First-principles data

TiNb4WC4 [P-1] was studied in SCAN+rVV10, where its near-Fermi-level density of states (DOS, window half-width ≈ 0.4 eV) equals 0.387 states/eV per atom. the BaTiV2O8 (10-10) surface [P-3m1] (14.3 Å thick film) was studied in SevenNet-0 (machine-learned potential), where its surface energy per unit area equals 0.95 J/m^2. The (10-10) surface of Y3AsS2 [P-3m1] (10.2 Å film) was studied in hybrid DFT (HSE06), where its computed band gap equals 0.00 eV. Within hybrid DFT (HSE06), a neutral Ta-on-vanadium antisite defect in TaVW4Mo2 [P-4m2] (32 atoms per supercell) is found to have a near-Fermi-level density of states (DOS, window half-width ≈ 0.4 eV) of 0.360 states/eV per atom. Within HSE03, the NiSn4 (100) surface [P4/nbm] (12.5 Å thick film) is found to have an E_vac − EF of 4.20 eV. Within AM05, the ScGeTe (100) surface [P4/nmm] (9.6 Å thick film) is found to have an E_vac − EF of 4.24 eV. the ScAlO3 (010) surface [P21/m] (8.1 Å thick film) was studied in DFT (r2SCAN), where its E_vac − E_CBM equals 1.49 eV. Within hybrid DFT (HSE06), Ba2CuZn [P63/mmc] is found to have a near-Fermi-level density of states (DOS, window half-width ≈ 0.2 eV) of 0.729 states/eV per atom. Within PET-MAD-S 1.6 (machine-learned potential), Pd3CuIn2 [P4/mmm] is found to have a volume per atom of 16.1 Å^3/atom. Within DFT (LDA), CaTi2O4 [Cmcm] is found to have a near-Fermi-level density of states (DOS, window half-width ≈ 0.4 eV) of 0.432 states/eV per atom. LaLuAl2O6 [P4/mmm] was studied in HISS (remark: doubtful: it includes the strain energy of another functional's geometry), where its ΔE_mix vs. Pm-3m LaAlO3 and Pm-3m LuAlO3 equals 8.510 meV per atom. Within hybrid DFT (HSE06), Rb7Au5O2 [Immm] (remark: doubtful: a label or description may not fit the structure that was computed) is found to have a computed width of the largest electronic gap close to EF of 0.262 eV and a computed E_LUMO − E_HOMO of 0.262 eV. Nb2MoSiGe [Pmc21] was studied in PET-OMat-S (machine-learned potential), where its speed of sound (shear waves, polycrystal) equals 3.493 km s⁻¹ and its Debye temperature from elastic constants equals 459.4 K. Substitutional N on the O site (site 1 of 2) in Rb4RhO5 [I4] (1/15 substitution) was studied in PBEsol+DMFT, where its maximum dynamically screened moment of a d shell in the paramagnetic state equals 1.730 μB and its highest instantaneous on-site magnetic moment of the d electrons equals 2.189 μB. The neutral Au vacancy (4-fold site) in Y2PdAu3Ga4 [P-4m2] (30 atoms per supercell) was studied in hybrid DFT (HSE06), where its near-Fermi-level density of states (DOS, window half-width ≈ 0.4 eV) equals 0.357 states/eV per atom. Within hybrid DFT (HSE06), the HfPd8Al2 (001) surface [Immm] (12.2 Å thick film) (remark: doubtful: it includes the strain energy of another functional's geometry) is found to have a surface energy per unit area of 1.49 J/m^2. Within GLLB-SC, SnZrBr6 [C2/m] (remark: doubtful) is found to have an electron effective mass of 1.31 m_0. A neutral Cu-on-Pd antisite defect in PdCuGaO4 [Imma] (28 atoms per supercell) was studied in hybrid DFT (HSE06), where its computed width of the largest electronic gap close to EF equals 0.595 eV, its computed E_LUMO − E_HOMO equals 0.595 eV, its total magnetization of the cell equals 3 μB and its max. atomic spin moment ms equals 0.767 μB. The neutral Sr vacancy (site 2 of 4) in Sr6IrRh [Amm2] (24-atom host supercell, chemical potentials taken from the elemental phases) was studied in OFR2 (remark: doubtful: it includes the strain energy of another functional's geometry), where its E_f equals 2.07 eV. Within DFT-PBEsol, SrCu3Si2 [P63/mmc] is found to have a volume per atom of 16.5 Å^3/atom. the BaSr3S4 (110) surface [P4/mmm] (6.1 Å thick film) was studied in PBEsol+D3(BJ), where its ionization energy equals 4.00 eV. the ZrNbRuC (11-20) surface [P-6m2] (4.7 Å thick film) was studied in HSE12s, where its E_vac − EF equals 3.40 eV. Neutral O at an interstitial site in Ti6PtIn [Pm-3] (32 atoms per supercell) was studied in DFT-PBEsol, where its near-Fermi-level density of states (DOS, window half-width ≈ 0.4 eV) equals 1.105 states/eV per atom. the D023 ZrAl3 (100) surface (4.0 Å thick film) was studied in DFT (LDA), where its near-Fermi-level density of states (DOS, window half-width ≈ 0.2 eV) equals 0.644 states/eV per atom.